Simulation summary

delafossite YCuO2 (space group R-3m), -2% uniaxial strain along [11-20] | optB88-vdW | volume 15.3 Å³ per atom
ScSbO4 (space group Cmmm) | GGA-PBEsol | transverse speed of sound in a polycrystal 4.142 km/s | elastic Debye temperature 602.0 K
AgAuSn4 (space group No. 10) | optPBE-vdW | density of states within about 0.2 eV of the Fermi level 0.451 states/eV per atom
BiO12Y6 (space group No. 148) | GGA-PBEsol (remark: without LO-TO splitting) | top optical phonon 613 cm⁻¹
Ba3O9TiZr2 (space group No. 164) | MACE-MPA-0 (machine-learned potential) | shear modulus (Hill average) 87.01 GPa | Young's modulus (Hill average) 219.4 GPa | elastic constant C11 267.9 GPa | elastic constant C12 95.06 GPa | elastic constant C13 95.65 GPa | elastic constant C33 265.5 GPa
bismuth selenoiodide (space group No. 36) | r2SCAN+D3(BJ)-ATM | calculated band gap 1.82 eV [observed: BiSeI (Pnma): optical gap = 1.28 eV (optical absorption)]
Cu2Se3Si (space group No. 44) | PET-OMAD-S (machine-learned potential) | bulk modulus 73 GPa
epsilon-bismuth oxide (space group No. 56) | r²SCAN | energy of formation -1.28 eV per atom [observed: Bi2O3 (P21/c): formation enthalpy = -573.9 kJ/mol, or -1.19 eV/atom]